## lead(II) zirconate [P4mm], -0.75% equibiaxial strain in (001)
DFT (LDA) results
strain energy per atom: 1.155 meV atom⁻¹
mean in-plane stress (negative in compression): -1.673 GPa

## Ba2SeS [P4/mmm], +3.6% biaxial strain in the (001) plane
DFT-r2SCAN results
calculated bandgap: 2.4 eV

## GeC [R-3m]
DFT (LDA) results
cell parameter a: 3.195 Å
c: 16.24 Å
mass density: 5.876 g/cc
mean nearest-neighbour distance: 1.764 Å
minimum distance from Ge to any other atom: 1.979 Å

## β-silver sulfoiodide
HSE06@PBE results
calculated bandgap: 1.6 eV
experiment: optical gap 1.11 eV (β, 298 K, annealed, photoacoustic spectroscopy)